[DFT-PBEsol] orthorhombic Ni3Sn2, (100) face, 10.6 Å thick: DOS within ~0.2 eV of EF = 0.664 states/eV per atom
[PBE0] SrCaTi2O6 in I-42m: calculated lowest direct band-gap energy E_dir = 4.377 eV
[mBJ] InAl2As2Sb in Imm2: calculated largest energy gap near the Fermi level = 1.130 eV, calculated E_gap (HOMO-LUMO) = 1.130 eV
[r2SCAN+D3(BJ)] WMo2ReS8 in Pmm2, scandium replacing molybdenum (site 1 of 2), 1 of 4 replaced (remark: doubtful): DOS within ~0.4 eV of EF = 0.136 states/eV per atom